Calculated properties

SiBr3CH3 adsorbed on Si-terminated TaSi2(10-12); r²SCAN+rVV10//rev-vdW-DF2 (remark: the same calculation in rev-vdW-DF2 missed its lab check); adsorption energy (negative if bound) -0.53 eV; formation energy (against CH4(g), SiH4(g), HBr(g) and H2(g)) -2.88 eV
BuPO3H2 adsorbed on amorphous SiO2 with 4.1 Si-CH3 per nm², coverage 0.69 per nm², intact; RPBE-D3//r²SCAN+rVV10 (remark: not checked against measurements; one small patch, and a learned potential made the glass); adsorption energy (negative if bound) -0.93 eV
CH4 adsorbed on Ru(0001) precovered with 1 ML H in fcc hollows, coverage 0.99 per nm², intact; vdW-DF2 (remark: not checked against measurements); adsorption energy (negative if bound) -0.13 eV
(3-aminopropyl)triethoxysilane adsorbed on W(110), with half a layer of O in threefold hollows (2×1), coverage 0.59 per nm², intact; rev-vdW-DF2 (remark: not checked against measurements); adsorption energy (negative if bound) -1.99 eV
Me2O adsorbed on bare Cu(111), coverage 1.14 per nm², intact; r²SCAN+rVV10 (remark: this method missed its lab check); adsorption energy (negative if bound) -0.61 eV
adsorbed CH2CNH on Si-terminated CoSi2(111); optB88-vdW//rev-vdW-DF2 (remark: the same calculation in rev-vdW-DF2 missed its lab check); adsorption energy (negative if bound) -2.11 eV; formation energy (against CH4(g), NH3(g) and H2(g)) 2.12 eV
Ir(hfac)(CO)2 adsorbed on Ir(211), hfac: hexafluoroacetylacetonate; RPBE//rev-vdW-DF2 (remark: the same calculation in rev-vdW-DF2 missed its lab check; some starts fell apart, so it may be short-lived); adsorption energy (negative if bound) -1.64 eV; formation energy (against Ir(s), CH4(g), H2O(g), HF(g) and H2(g)) 13.94 eV
NH3 adsorption on Ge(100)-2×1 with a single H on each atom of every dimer, coverage 0.78 per nm², intact; ωB97M-V//r²SCAN+rVV10 (remark: not checked against measurements); adsorption energy (negative if bound) -0.32 eV
CH(CH2CH3)CH2CH2CH2CH2 ring adsorbed on Mo(110); r²SCAN+rVV10//rev-vdW-DF2 (remark: the same calculation in rev-vdW-DF2 missed its lab check); adsorption energy (negative if bound) -0.90 eV; formation energy (against CH4(g) and H2(g)) 4.37 eV
GaMe3 adsorbed on hydroxylated wurtzite ZnO(10-10), with 3.0 terminal OH, 3.0 bridging OH and 3.0 H2O per nm², coverage 0.75 per nm², intact; RPBE-D3//r²SCAN+rVV10 (remark: not checked against measurements; a bond of the surface opens); adsorption energy (negative if bound) -0.93 eV
adsorbed HI on Si-terminated NbSi2(10-12); RPBE//rev-vdW-DF2 (remark: the same calculation in rev-vdW-DF2 missed its lab check); adsorption energy (negative if bound) 0.09 eV
HCl adsorbed on Cl-precovered Rh(111) with 4.0 Cl atoms per nm², 1.01 nm² cell; r²SCAN+rVV10//rev-vdW-DF2 (remark: the same calculation in rev-vdW-DF2 missed its lab check on clean surfaces; an adsorbed state may be short-lived; the slab's lower magnetic state isn't used); adsorption energy (negative if bound) -0.45 eV; change in adsorption energy from the clean surface (positive if weaker) -0.01 eV
RuCpEt(CO)2 adsorbed on β-Si3N4(0001) with 6.0 NH2 and 6.0 NH per nm², coverage 0.67 per nm², intact; rev-vdW-DF2//r²SCAN+rVV10 (remark: not checked against measurements); adsorption energy (negative if bound) -0.54 eV
CF2 on fluorinated monoclinic HfO2(001) with F_br at 7.6 nm⁻², coverage 0.95 per nm², intact; r²SCAN+rVV10 (remark: not checked against measurements; one of several forms of this termination; the surface is metastable, as it has a lower form; at best metastable, as a reacted form is lower in r2SCAN+rVV10); adsorption energy (negative if bound) -1.32 eV
HCl(ads) on (Al,Ni)-terminated NiAl(110) with Cl preadsorbed at 8.5 nm⁻², 0.94 nm² cell; optB88-vdW//rev-vdW-DF2 (remark: the same calculation in rev-vdW-DF2 missed its lab check on clean surfaces); adsorption energy (negative if bound) -0.19 eV; change in adsorption energy from the clean surface (positive if weaker) 0.08 eV
octafluorocyclobutane adsorbed on bare rutile TiO2(110), coverage 0.87 per nm², intact; rev-vdW-DF2//r²SCAN+rVV10 (remark: not checked against measurements; depends on the slab's thickness); adsorption energy (negative if bound) -0.44 eV
SiHCl3 on a free-standing MoS2 monolayer, coverage 0.72 per nm², intact; ωB97M-V//r²SCAN+rVV10 (remark: not checked against measurements); adsorption energy (negative if bound) -0.46 eV
SiH3CH3 on the Si-terminated IrSi(011) surface (axes b < a < c); optB88-vdW//rev-vdW-DF2 (remark: the same calculation in rev-vdW-DF2 missed its lab check); adsorption energy (negative if bound) -0.41 eV; formation energy (against CH4(g), SiH4(g) and H2(g)) -0.17 eV
MoO2Cl2 adsorbed on bare TiN(100), coverage 0.86 per nm², intact; vdW-DF2 (remark: the same calculation in r2SCAN+rVV10 missed its lab check); adsorption energy (negative if bound) -3.79 eV
Mo(CO)6/AlN(0001) with NH2 and NH3 on the top-layer Al atoms in a 3:1 ratio, coverage 1.00 per nm², intact; HSE06-D3//r²SCAN+rVV10 (remark: not checked against measurements; the slab has an unscreened polarization field); adsorption energy (negative if bound) -0.48 eV
adsorbed TaCl5 on Al-terminated Al3Ta(110); optB88-vdW//rev-vdW-DF2 (remark: the same calculation in rev-vdW-DF2 missed its lab check); adsorption energy (negative if bound) -2.33 eV; formation energy (against Ta(s), HCl(g) and H2(g)) -6.64 eV
HfCp(NMe2)3 adsorbed on Si(111), with one H on each top Si atom, coverage 0.87 per nm², intact; ωB97M-V//r²SCAN+rVV10 (remark: not checked against measurements); adsorption energy (negative if bound) -0.70 eV
ClF3 adsorbed on bare β-Ga2O3(010), coverage 0.73 per nm², intact; HSE06-D3//r²SCAN+rVV10 (remark: not checked against measurements; the surface is metastable, as it has a lower form; at best metastable, as a reacted form is lower in r2SCAN+rVV10); adsorption energy (negative if bound) -0.88 eV
SF6 adsorbed on amorphous Al2O3 with 7.2 F per nm², coverage 0.90 per nm², intact; r²SCAN+rVV10 (remark: not checked against measurements; one small patch, and a learned potential made the glass; the surface is metastable, as it has a lower form); adsorption energy (negative if bound) -0.46 eV
NH3 adsorbed on bare monoclinic WO3(001), coverage 0.92 per nm², intact; HSE06-D3//r²SCAN+rVV10; adsorption energy (negative if bound) -1.40 eV
SiHI3 adsorbed on Si-terminated ZrSi2(021) (axes c < a < b); RPBE//rev-vdW-DF2 (remark: the same calculation in rev-vdW-DF2 missed its lab check; some starts fell apart, so it may be short-lived); adsorption energy (negative if bound) 0.67 eV; formation energy (against HI(g), SiH4(g) and H2(g)) -1.14 eV
cyclo[C(CH2CH3)CH2CH2CH2CH](ads) on CoAl(110), Al/Co-terminated; optB88-vdW//rev-vdW-DF2 (remark: the same calculation in rev-vdW-DF2 missed its lab check); adsorption energy (negative if bound) -1.02 eV; formation energy (against CH4(g) and H2(g)) 4.86 eV
Mo(C6H6)2 on an amorphous Si2N2O substrate functionalized with NH2 (1.7/nm²), OH (3.4/nm²) and NH (3.4/nm²), coverage 0.85 per nm², intact; HSE06-D3//r²SCAN+rVV10 (remark: not checked against measurements; one small patch, and a learned potential made the glass; the surface is metastable, as it has a lower form); adsorption energy (negative if bound) -0.91 eV
CF4 adsorbed on θ-TaN(0001), with a full layer of NH in the places of the next N, coverage 1.12 per nm², intact; r²SCAN+rVV10 (remark: not checked against measurements; an idealized termination); adsorption energy (negative if bound) -0.21 eV
Al(CH3)2Cl adsorbed on the Cu-precovered Al-terminated θ-CuAl2(001) surface (21.9 Cu atoms/nm²), 1.46 nm² cell; r²SCAN+rVV10//rev-vdW-DF2 (remark: the same calculation in rev-vdW-DF2 missed its lab check on clean surfaces; the surface itself rearranges; the layer rearranges into a lower form than its reference; an adsorbed state may be short-lived; it may split as it lands; the layer has a lower arrangement that the search missed; the layer is metastable); adsorption energy (negative if bound) -2.43 eV; change in adsorption energy from the clean surface (positive if weaker) -0.99 eV
atomic Cl adsorbed on InP(100)-(2×2), ending in P dimers with one H each, coverage 0.72 per nm²; RPBE-D3//r²SCAN+rVV10 (remark: not checked against measurements; a self-trapped state could be lower; the gap nearly closes, so it's sensitive to the cell and method); adsorption energy (negative if bound) -2.30 eV; adsorption energy (against half a free Cl2 molecule) -1.01 eV
PH3/GaN(0001) with NH2 and NH3 on the top-layer Ga atoms in a 3:1 ratio, coverage 0.95 per nm², intact; HSE06-D3//r²SCAN+rVV10 (remark: not checked against measurements; the slab has an unscreened polarization field); adsorption energy (negative if bound) -0.26 eV